When Mg2TaCu in I4/mmm is calculated with r2SCAN, the volume is 17 Å³ per atom.

When Na1 Rh1 Te2 in R-3m, No. 166 is calculated with PBEsol, the volume is 25 Å³ per atom.

We ran r2SCAN on Ag3 Na1 Se4 Ti1 in P-43m, No. 215 and found that its volume is 27 Å³ per atom.

We ran PBEsol on Na2 Se4 Sn1 Zn1 in I-42m, No. 121 and found that its volume is 28 Å³ per atom.

When Ge3 Sn1 Ta4 in Pm, No. 6 is calculated with optB88-vdW, the volume is 19 Å³ per atom.

We ran PET-OMat-S (machine-learned potential) on Au1 Ni2 in Fd-3m, No. 227 and found that its volume is 13 Å³ per atom.

We ran PBEsol on Sr2Au3Si in R-3m and found that its volume is 21 Å³ per atom.

When Bi3 Ga3 Se2 Te4 in P-1, No. 2 is calculated with PBEsol, the volume is 28 Å³ per atom.